First-principles data

crystal  symmetry  system  functional  average outward displacement of the defect's nearest neighbors [angstrom]  largest host-atom relaxation distance [angstrom]
HgZn3Se2Te2  Pmm2  neutral Zn vacancy (site 3 of 3), 32-atom cell  GGA-PBEsol  -0.169  0.259